{"formula": "the gas-phase dissociation Sn(O)Me → SnMe + O", "xc": "r2SCAN-D4//ωB97X-D3(BJ)", "remark": "not checked against measurements", "bond dissociation energy at 0 K [eV]": 3.95}